Formula & Symmetry & Functional & Mean atomic volume [Å^3/atom] \\
\hline
Y2Ni2Ga & Immm & OFR2 & 17.9 \\